Calculated properties

| compound | space group | system | theory | distance from the I atom to its nearest neighbour, Hf (charge +1) [Å] | displacement of the I atom from the lattice site (charge +1) [Å] |
|---|---|---|---|---|---|
| 1T-HfS2 | P-3m1 | I on S's site | r²SCAN+rVV10 | 2.94 | 0.36 |